Computed values

We ran rev-vdW-DF2//r2SCAN+rVV10 on the reaction Ni(OCH3)2* → Ni(OCH3)2(g) at the added Ni atom (originally bonded to 4 Cl) on NiCl$_2$(10-14) with one added NiCl$_2$ unit (1.44 nm² cell) (remark: not checked against measurements; its electronic state is in doubt) and found that its desorption energy of the volatile etch product is 1.66 eV.
When the reaction Zr(NMe2)3* + F* → Zr vacancy + ZrF(NMe2)3(g) at a top Zr atom (originally bonded to 6 F) on (-111) face of β-ZrF$_4$ (1.80 nm² cell) is calculated with rev-vdW-DF2//r2SCAN+rVV10 (remark: not checked against measurements; a state may be metastable), the desorption energy of the volatile etch product is 2.14 eV.